First-principles data

| Formula | Space group | System | Method | Result |
|---|---|---|---|---|
| trigonal Pt-In compound Pt$_{2}$In$_{3}$ | P$\bar{3}$m1 | - | PBE | atomic volume 20.8 Å³/atom |
| tetragonal zinc nickel fluoride (ZnNiF$_{6}$) | P4$_{2}$nm | - | r2SCAN+rVV10 | heat of formation -2.07 eV/atom |
| tetragonal cerium osmium boride (CeOs$_{2}$B$_{2}$) | I4/mmm | - | r²SCAN | heat of formation -0.41 eV/atom |
| AlAs (thickness 1 um, dopant conc. 1E+15 cm-3) | - | - | VASP (PBE) | reverse bias at breakdown 42.0 V; threshold for impact ionisation by electrons 2.98 eV |
| monoclinic Y$_{2}$CuO$_{2}$I$_{3}$(102) slab | P2$_{1}$/m | - | r2SCAN+rVV10 | specific surface energy 0.48 J/m2 |
| ThMg2 | Fd-3m | (311) surface | PBE | specific surface energy 0.97 J/m2 |
| tetragonal Re-Al compound ReAl(001) slab | P4/nmm | - | PBE | WF 2.70 eV |
| cubic RbKSiF$_{6}$ | F$\bar{4}$3m | - | r²SCAN | atomic volume 15.5 Å³/atom |
| 10 µm of 2H-C, doped to 2e15 cm⁻³ | - | - | Quantum ESPRESSO (PBE) | reverse bias at breakdown 2720 V; peak electric field at breakdown 3.04 MV/cm; E$_{th}$,h 6.40 eV |
| monoclinic samarium rhodium silicide (Sm$_{2}$RhSi$_{2}$) | C2/m | - | r²SCAN | atomic volume 20.7 Å³/atom |
| monoclinic actinium aluminum nitride (AcAlN$_{2}$) | P2$_{1}$/c | - | r²SCAN | magnetization M 0.00 μ_B/atom |
| monoclinic Au-In-Bi compound Au$_{3}$InBi(100) slab | P2$_{1}$/c | - | r2SCAN+rVV10 | WF 4.10 eV |